DFT results

RPBE on PBEsol geometries gives Ge on Ru's site at the basal ⟨a⟩ edge dislocation in Ru (space group P63/mmc) (Burgers vector 1/3⟨11-20⟩, line along ⟨1-100⟩, glide plane (0001), one defect per 9.3 Å of line) (remark: the same calculation in r2SCAN missed its lab check in other metals) a binding energy to the dislocation (positive if they attract) of 1.37 eV.

GGA-PBEsol gives Al substituting for Sc at the Σ11 (113)[1-10] symmetric tilt grain boundary in L12 Al3Sc (number of solute atoms per unit GB area = 0.9 nm⁻²) (remark: not checked against measurements) a segregation energy from the same sort of site in bulk Al3Sc (negative if bound) (most stable site) of -0.93 eV.

optB88-vdW//rev-vdW-DF2 gives BH3(a) → BH2(a) + H(a) on the Mo(110) surface with a preadsorbed chlorine density of 5.3 atoms/nm² (cell cross-section 1.12 nm^2) (remark: the same calculation in rev-vdW-DF2 missed its lab check on clean surfaces' barriers; any barrier to entering the layer is left out) an energy of the transition state relative to the gas-phase reactant of -1.92 eV.

B2GP-PLYP-D3(BJ)//ωB97X-D3(BJ) predicts that the gas-phase dissociation Zn(MeCp) → Zn + MeCp (remark: not checked against measurements) has a bond dissociation energy at 0 K of 0.62 eV.

LDA on r2SCAN geometries gives the complex stacking fault (CSF) on (111) in Ir3Ta (space group Pm-3m) (R = 1/6[11-2]) (remark: the same calculation in r2SCAN missed its lab check) a fault energy of 848 mJ/m².

HISS gives N occupying the oxygen site in amorphous 5:1:3 In-Ga-Zn oxide (O site with Ga–O = 1.79 Å, Zn–O = 1.88 Å and In–O = 2.10 Å before defect formation) (remark: a learned potential made the glass; not checked against measurements, and a related check on crystals missed; one site in one model) a reaction energy of filling the O vacancy (negative if favourable) (from ½N2, charge 0 when empty and -1 when filled, Fermi level at the conduction band minimum) of 1.10 eV and a reaction energy of filling the O vacancy (negative if favourable) (from ½N2, charge +2 when empty and -1 when filled, Fermi level at the conduction band minimum) of 1.10 eV.

r²SCAN predicts that W on Al's site in alpha-Al2O3 (space group R-3c) (in its lowest form at each charge) (remark: not checked against measurements) has a relaxation volume (charge +2, Fermi level at the valence band top) of 9.7 Å³ and a relaxation volume (charge +2, Fermi level at the conduction band bottom) of 25.6 Å³.

PBE0-D3(BJ)//ωB97X-D3(BJ) predicts that the gas-phase dissociative ionization e⁻ + Ta(OMe)4 → Ta(OMe)3⁺ + OCH3 + 2 e⁻ (remark: not checked against measurements) has a thermochemical threshold energy at 0 K of 9.39 eV.

ωB97M-V//r2SCAN+rVV10 gives the reaction Hf* + F* + SiBr4(g) → HfBr* + SiFBr3(g) at a top Hf atom (originally bonded to 6 F) on (100) HfF4 (1.52 nm^2 surface supercell) (remark: not checked against measurements) a reaction energy of the ligand's uptake of -0.30 eV.

r2SCAN-D4//ωB97X-D3(BJ) gives the gas-phase dissociative electron attachment e⁻ + MoMe → Mo + CH3⁻ (remark: not checked against measurements) a thermochemical threshold energy at 0 K of 2.07 eV.

r²SCAN gives an ordered substitutional alloy with Al occupying 1/4 of the Ga sites in GaAs (gallium arsenide) (space group F-43m) (charge-neutral Ga3AlAs4 cell with P-43m symmetry, under [111] uniaxial tensile stress, remaining stresses zero) a distance between the Ga-As neighbours that the load stretches most (at 12.5% tensile strain) of 2.735 Å, a distance between the Ga-As neighbours that the load stretches most (at 15% tensile strain) of 2.827 Å, a distance between the Ga-As neighbours that the load stretches most (at 16.2% tensile strain) of 2.888 Å, a distance between the Ga-As neighbours that the load stretches most (at 16.9% tensile strain) of 2.911 Å and a distance between the Ga-As neighbours that the load stretches most (at 17.5% tensile strain) of 2.956 Å.

r2SCAN + defect scattering theory predicts that a Pd vacancy (VPd) in PdAl (space group P213) (remark: not checked against measurements) has a residual resistivity in the dilute limit of 12.9 μΩ cm per at.%.

r2SCAN ΔSCF predicts that an In atom (neighbours O at 2.11, 2.11, 2.13 and 2.17 Å; H at 1.88 Å; nearest metal Ga at 3.06 Å; 1.88 Å from the defect) at an O vacancy holding one H (charge +1; as H on metal; the missing O was bonded to 2 In and 1 Ga; nearest metals In at 2.0 Å, In at 2.1 Å, Ga at 3.0 Å, In at 3.3 Å and Zn at 3.3 Å) in amorphous InGaZnO_x (In/Ga/Zn molar ratio 1/2/1) (remark: not checked against measurements; a learned potential made the glass; without the cell's charged background, about 0.2 eV higher per unit of positive charge) has a core-level In 3d binding-energy shift (relative to its element's mean in the defect-free film) of 0.11 eV.

TASK predicts that interstitial H near the interface of Si4O5N2 on Si(001) (1.9 Å into the amorphous Si4O5N2 from interface 2, bonded to 1 N at charge +1, bonded to 1 Si at charge -1) (remark: one site in one model; its depth differs with its charge; the same calculation in HSE06 missed its lab check) has an effective correlation energy U (charge 0) of -0.27 eV.

PBEsol on r2SCAN geometries predicts that 1/6[11-2](111) slip in Si (silicon) (space group Fd-3m) (glide-set plane, 2% in-plane biaxial compression) (remark: not checked against measurements) has a unstable stacking fault energy (relaxed only along the normal) of 1800 mJ/m² and a fault energy after the whole slip (relaxed only along the normal) of 10.6 mJ/m².

ωB97M(2)//PBE0-D3(BJ) gives the gas-phase reaction SnF3(OH) → SnF3 + OH (remark: not checked against measurements) a bond dissociation enthalpy at 298 K of 363.4 kJ/mol.

r2SCAN+rVV10 predicts that tetragonal (P42/nmc) ZrO2 with Sc on 6.25% of the cation sites and Mo on 3.12% of the cation sites (stress-free, one quasi-random Zr29Sc2MoO64 cell) (remark: not checked against measurements) has a shortest edge of the pseudocubic cell of 5.080 Å, a middle edge of the pseudocubic cell of 5.081 Å and a longest edge of the pseudocubic cell of 5.192 Å.

HSE gives an O vacancy (charge +1; the missing O was bonded to 3 Ga; nearest metals Ga at 1.6 Å, Ga at 2.3 Å, Ga at 2.5 Å, Ga at 2.9 Å and Ga at 3.3 Å) in amorphous Ga-Zn oxide (Ga:Zn = 5:1) (remark: not checked against measurements; a learned potential made the glass; it may ionize in a larger cell) an energy relative to the mean of the two neighbouring charge states (positive if this form is never stable) of 0.37 eV.

DD-r2SCAN predicts that interstitial H in HfZrO4 (space group Pc) (net spin 0 μB at charge +1 and 1 μB at charge 0) (remark: one charge is never the lowest (negative U); the host also self-traps holes; such values missed their lab check) has a vertical emission energy if radiative (hole capture at charge 0) of 4.37 eV.

ωB97X-D3(BJ) predicts that the product complex of the gas-phase reaction Al(CH3CH(CH3)O)(CH3)2 + Si(OCH3)(OSiH3)3 → Al(OSi(OSiH3)3)(CH3)2 + CH3CH(CH3)OCH3 (singlet; second reactant: a molecular model of a methoxy group; surface modeled: silica) has a Al-O distance (bond that the reaction breaks) of 1.96 Å, a Al-O Mayer bond order (bond that the reaction breaks) of 0.46, a C-O distance (bond that the reaction breaks) of 3.63 Å, a C-O Mayer bond order (bond that the reaction breaks) of 0.00, a Al-O distance (bond that the reaction forms) of 1.76 Å and a Al-O Mayer bond order (bond that the reaction forms) of 0.93.

ωB97M-V//ωB97X-D3(BJ) predicts that the gas-phase electron-impact dissociative ionization PtCl(CO) + e⁻ → CO⁺ + PtCl + 2e⁻ (remark: not checked against measurements) has a thermochemical threshold energy at 0 K of 16.65 eV.

scalar-relativistic r2SCAN gives a two-atom system of uncharged Be and Sn in free space (lowest state found, V(r)/(Z_1Z_2e²/4πε_0r)) (remark: not checked against measurements) a screening function (0.125 Å apart) of 0.397, a screening function (0.15 Å apart) of 0.347, a screening function (0.2 Å apart) of 0.275, a screening function (0.25 Å apart) of 0.218, a screening function (0.3 Å apart) of 0.173 and a screening function (0.35 Å apart) of 0.138.

r2SCAN+rVV10 gives dichlorodimethylsilane adsorbed on methylated a-SiO2 (SiOCH model) with 2.8 Si-CH3 and 1.4 OH per nm² (simulation cell cross-section 1.45 nm²) (remark: one patch of a glass that a learned potential made; the slab may have a lower form) a shortest distance from the molecule's Cl to the surface's H of 2.49 Å and a net Bader charge of the adsorbed molecule of 0.02 e.

ωB97M-V//ωB97X-D3(BJ) predicts that the gas-phase dissociation CH2(SiMe3)2 → (CH3)3SiCH2Si(CH2)(CH3)2 + H (parent molecule: bis(trimethylsilyl)methane) (remark: not checked against measurements) has a bond dissociation energy at 0 K of 4.30 eV.

r²SCAN gives Cl on O's site in amorphous In-Ga-Zn oxide (In:Ga:Zn = 1:3:6) (charge +1, as a chloride ion, with Cl bonded to Zn at 2.35 Å, Zn at 2.55 Å, Ga at 2.63 Å, In at 2.78 Å) (remark: a learned potential made the glass) a highest harmonic wavenumber of the defect's atoms, with the host held of 246 cm-1 and a Bader charge of that Cl of -0.67 e.

ωB97M-V//r2SCAN+rVV10 with a CCSD(T) cluster correction gives the reaction Si2H6(g) + H* → Si2H5* + H2(g) (exchange with a surface group; the molecule's Si atom gives one of its own H atoms to the leaving group, and takes the surface's) at a surface Ge atom on H/Ge(111) (periodic surface cell, 1.25 nm²) (remark: not checked against measurements) an adsorption energy before reaction (negative if bound) of -0.27 eV, a reaction energy (from the separated reactants to the separated products) of -0.46 eV, a reaction energy (from the separated reactants to the adsorbed products, before desorption) of -0.51 eV and a desorption energy of the gaseous product of 0.05 eV.

r2SCAN+rVV10//rev-vdW-DF2 predicts that Ta–ligand bond breaking in Ta(N(CH3)2)3* to form Ta(N(CH3)2)2* and N(CH3)2* on the Si-terminated TaSi2(10-12) slab (remark: this method puts whole depositions too far uphill) has a reaction energy (each species adsorbed separately) of -0.39 eV.

PBEsol + Boltzmann transport with a constant mean free path predicts that W2OsB2 (space group Pnnm) (r2SCAN structure, axes c < a < b) (remark: not checked against measurements) has a transverse orbital magnetoresistance Δρ/ρ (averaged over three axes, with field times mean free path at 100 T nm) of 3.8 %, a transverse orbital magnetoresistance Δρ/ρ (averaged over three axes, with field times mean free path at 1000 T nm) of 73 %, a longitudinal orbital magnetoresistance Δρ/ρ (averaged over three axes, with field times mean free path at 100 T nm) of 2.2 % and a longitudinal orbital magnetoresistance Δρ/ρ (averaged over three axes, with field times mean free path at 1000 T nm) of 31 %.

transition-state theory on ωB97M(2)//PBE0-D3(BJ) gives the gas-phase reaction Ge(NiPr2)4 → Ge(NHiPr)(NiPr2)3 + propene (remark: not checked against measurements) a log10 of the high-pressure rate constant in s⁻¹ (200 °C) of -16.6, a log10 of the high-pressure rate constant in s⁻¹ (300 °C) of -11.4 and a log10 of the high-pressure rate constant in s⁻¹ (400 °C) of -7.8.

r²SCAN gives wurtzite GaN ((0001) film at +1% biaxial strain) (remark: the same calculation in r2SCAN+rVV10 missed its lab check) an optical permittivity perpendicular to c of 5.46 and an optical permittivity along c of 5.54.

GGA-PBEsol predicts that orthorhombic sodium tantalate (space group Pnma) (remark: the same calculation in r2SCAN+rVV10 missed its lab check; the soft mode is very sensitive to the pseudopotentials) has a static dielectric constant (at 0 K) of 170.0.

ωB97M-V//ωB97X-D3(BJ) predicts that the gas-phase dissociative ionization e⁻ + GaMe2(NMe2) → GaMe2⁺ + NMe2 + 2 e⁻ (remark: not checked against measurements) has a thermochemical threshold energy at 0 K of 9.28 eV.